HSE gives rhombohedral Mn2InTaO6 (R3) a calculated maximum bandgap in the neighbourhood of the Fermi energy of 3.641 eV, a calculated energy of the lowest unoccupied state relative to the highest occupied state of 3.641 eV and a highest spin moment of any atom of 4.373 μ_B.

GW (G0W0@HSE06) gives a neutral C vacancy defect (Vac_C) (site 2 of 6) in monoclinic TiSi2C3 (Cm) (supercell of 48 atoms) a calculated maximum bandgap in the neighbourhood of the Fermi energy of 0.852 eV and a calculated energy of the lowest unoccupied state relative to the highest occupied state of 0.852 eV.

optPBE-vdW predicts that Cd substituting for Zn in Y3Zn (P4/mmm) (1 in 8) has an electronic DOS in a window of about ±0.4 eV centered on the Fermi energy of 1.333 states/eV per atom.

GGA-PBEsol predicts that Te substituting for I (Te_I) in rhombohedral Ba2AgO6I (R-3) (site fraction 1/4) has a substitution energy E_sub of -1.70 eV.

HSE predicts that trigonal HfNb2VN4 (11-20) (P3m1) (4.4 Å slab) has a calculated energy gap of 0.00 eV.

rev-vdW-DF2 predicts that tetragonal Li2TlAsS4 (100) (I-42m) (6.6 Å slab) has a VBM depth below vacuum of 6.02 eV.

GGA-PBEsol predicts that hexagonal TaRu5 (10-10) (P-62m) (8.2 Å slab) has an electronic DOS in a window of about ±0.2 eV centered on the Fermi energy of 1.238 states/eV per atom.

HSE gives rhombohedral SrZn2In (11-20) (R3m) (6.6 Å slab) an E_vac − EF of 3.37 eV.

PET-MAD-S 1.6 (machine-learned potential) predicts that hexagonal Zr6PdSe2 (P-62m) has a formation enthalpy of -0.80 eV/atom.

r2SCAN+SOC predicts that a neutral Ga-on-Zr antisite (Ga_Zr) in trigonal Zr3RhGa5 (P31m) (supercell of 27 atoms) has an electronic DOS in a window of about ±0.4 eV centered on the Fermi energy of 0.397 states/eV per atom.

EV93 predicts that a neutral Zn vacancy defect (Vac_Zn) (site 1 of 7) in monoclinic ordered Hg0.125Zn0.875S0.875Te0.125 (Pm) (supercell of 32 atoms) (remark: doubtful: the moment doesn't fit the electron count, so bands are partly filled on this k-mesh) has a cell spin magnetic moment of 1.051 μ_B and a highest spin moment of any atom of 0.157 μ_B.

GGA-PBEsol gives monoclinic ordered WAl0.5In0.5O4 (Cm) a mean atomic volume of 10.9 Å^3/atom.

r²SCAN gives a neutral Mn-on-Sn antisite in ZnMn2SnO6 (R3) (40-atom cell, from the pure elements) an energy of formation of -0.86 eV.

DFT-LDA predicts that orthorhombic RuIrO4 (010) (Cmmm) (6.3 Å slab) has an E_vac − EF of 6.17 eV.

GGA-PBEsol predicts that trigonal ordered Cs0.5Rb0.5ZnP (11-20) (P-3m1) (6.1 Å slab) has an E_vac − E_CBM of 2.47 eV.

PET-MAD-S 1.6 (machine-learned potential) gives a neutral Pd vacancy defect (Vac_Pd) (4-fold site) in tetragonal La2Pd3ZnGe4 (P-4m2) (30-atom cell, μi = μi(pure element)) an energy of formation of 1.74 eV.

PBEsol+SOC gives Gd substituting for Ta (Gd_Ta) in wolframite-type GaTaO4 (site fraction 1/4) a cell spin magnetic moment of 4.958 μ_B, a highest spin moment of any atom of 6.606 μ_B and a largest magnitude of the atomic orbital moment μL of 0.055 μ_B.

HSE predicts that CsH6AsC2Se2 (C2/c) has a calculated maximum bandgap in the neighbourhood of the Fermi energy of 3.458 eV and a calculated energy of the lowest unoccupied state relative to the highest occupied state of 3.458 eV.

HSE gives trigonal W2Si (P-31m) a calculated energy gap of 0.00 eV.

GGA-PBEsol gives tetragonal Ta8Sn (100) (I4/mmm) (14.7 Å slab) an electronic DOS in a window of about ±0.2 eV centered on the Fermi energy of 1.067 states/eV per atom.

DFT-LDA predicts that cubic Bi2Pd (110) (Fm-3m) (14.3 Å slab) (remark: doubtful: it includes the strain energy of another functional's geometry) has a surface energy of 0.75 J m-2.

r²SCAN predicts that trigonal Ti3TaAl2C2 (11-20) (P3m1) (4.6 Å slab) has an E_vac − EF of 3.80 eV.

MACE-MPA-0 (machine-learned potential) predicts that a neutral Te vacancy defect (Vac_Te) (site 4 of 4) in monoclinic ordered In0.875Ga0.125Te (C2) (32-atom cell, μi = μi(pure element)) has an energy of formation of 1.30 eV.

r2SCAN+SOC predicts that Zr substituting for vanadium (Zr_V) in cubic V2MoIr (Fm-3m) (site fraction 1/16) has an electronic DOS in a window of about ±0.4 eV centered on the Fermi energy of 1.039 states/eV per atom.